amorphous InGaZnO4 (cooled at 3 K/ps), O atom (bonded to 3 In and 1 Zn at 2.11 to 2.49 Å), defect-free, quenched sample 5
functional: r2SCAN
remark: such values missed their lab check; a learned potential made the glass
nuclear quadrupole coupling constant C_Q of ¹⁷O: 4.98 MHz
electric field gradient asymmetry parameter: 0.20

amorphous Ga-Zn oxide (Ga:Zn = 2:1), O atom (bonded to 3 Ga; 3.91 Å from the defect) at interstitial H (charge +1; as a hydroxyl; nearest metals Ga at 2.2 Å, Ga at 2.3 Å, Ga at 2.6 Å, Ga at 2.8 Å and Ga at 3.4 Å)
functional: r2SCAN
remark: such values missed their lab check; a learned potential made the glass
nuclear quadrupole coupling constant C_Q of ¹⁷O: 6.07 MHz
electric field gradient asymmetry parameter: 0.36

amorphous Ga-Zn oxide (Ga:Zn = 5:1), O atom (bonded to 3 Ga; 3.91 Å from the defect) at interstitial H (charge +1; as a hydroxyl; nearest metals Ga at 2.4 Å, Zn at 2.4 Å, Ga at 2.6 Å, Ga at 3.1 Å and Ga at 3.2 Å)
functional: LAK on r²SCAN geometries
remark: such values missed their lab check; a learned potential made the glass
nuclear quadrupole coupling constant C_Q of ¹⁷O: 5.53 MHz

amorphous phase of In-Ga-Zn-O with 3:1:2 cation stoichiometry, O atom (bonded to 1 In and 2 Ga at 1.86 to 2.08 Å), melt-quench model no. 6, without defects
functional: LAK on r²SCAN geometries
remark: such values missed their lab check; a learned potential made the glass
nuclear quadrupole coupling constant C_Q of ¹⁷O: 3.18 MHz

amorphous phase of In-Ga-Zn-O with 10:1:1 cation stoichiometry, O atom (bonded to 4 In; 3.97 Å from the defect) at interstitial H (charge -1; as a hydroxyl; nearest metals In at 2.4 Å, In at 2.5 Å, In at 2.5 Å, In at 2.6 Å and In at 3.1 Å)
functional: HSE06 on r²SCAN geometries
remark: such values missed their lab check; a learned potential made the glass; it may ionize in a larger cell; metals trap two of the electrons, and in HSE06 such forms are almost never as stable as charge +1; includes a lasting rearrangement of the glass
nuclear quadrupole coupling constant C_Q of ¹⁷O: 3.99 MHz

amorphous In-Ga-Zn oxide (In:Ga:Zn = 1:3:2), O atom (bonded to 3 Ga; 2.91 Å from the defect) at an O vacancy (charge +2; the missing O was bonded to 3 Ga; nearest metals Ga at 2.3 Å, Ga at 2.6 Å, Ga at 2.8 Å, Ga at 2.8 Å and Zn at 2.9 Å)
functional: LAK on r²SCAN geometries
remark: such values missed their lab check; a learned potential made the glass
nuclear quadrupole coupling constant C_Q of ¹⁷O: 6.54 MHz

amorphous phase of In-Ga-Zn-O with 4:2:3 cation stoichiometry, O atom (bonded to 4 Zn; 2.77 Å from the defect) at interstitial H (charge -1; as H on metal; nearest metals Zn at 1.8 Å, In at 1.9 Å, Zn at 3.0 Å, Zn at 3.1 Å and In at 3.2 Å)
functional: r2SCAN
remark: such values missed their lab check; a learned potential made the glass; usually not the lowest form at this charge
nuclear quadrupole coupling constant C_Q of ¹⁷O: 2.67 MHz
electric field gradient asymmetry parameter: 0.87